Computed values

BEEF-vdW run on Ca₃O₅Si (P4̄3m, #215) finished: electron effective mass = 0.45 m0
HSE06 run on CuV₃ (Cmmm, #65) finished: near-Fermi-level density of states (DOS, window half-width ≈ 0.2 eV) = 0.586 states/eV per atom, mean Fermi velocity ⟨vF⟩ = 5.067 10⁵ m/s
HISS run on PdTi₃ (I4/mmm, #139) finished: near-Fermi-level density of states (DOS, window half-width ≈ 0.2 eV) = 1.010 states/eV per atom, mean Fermi velocity ⟨vF⟩ = 2.763 10⁵ m/s
r2SCAN run on Ag₂AlBSe₂Te₂ (C2, #5) finished: electron effective mass = 0.17 m0